Crystal & Symmetry & Case & Method & Remark & Surface formation energy [J/m²] \\
\hline
ZrSiSe & P4/nmm & (100) surface, 7.2 Å film & SCAN & doubtful: it includes the strain energy of another functional's geometry & 1.58 \\
intermetallic MoPt₂ & Immm, No. 71 & (0 0 1) slab, 16.5 Å thick & PET-OMat-S (machine-learned potential) & - & 2.11 \\